{"compound": "CsAuGe2Cl6", "space_group": "Pa-3", "system": "window: 120 400", "method": "r2SCAN", "remark": "with a line 69% as strong at 383 cm⁻¹", "dominant Raman peak position (120–400 cm⁻¹ window) [cm-1]": 218}
{"compound": "RbBiMo₂O₈ (rubidium bismuth double molybdate)", "space_group": "No. 14", "method": "r2SCAN", "remark": "with a line 83% as strong at 120 cm⁻¹", "dominant Raman peak position (120–400 cm⁻¹ window) [cm-1]": 306}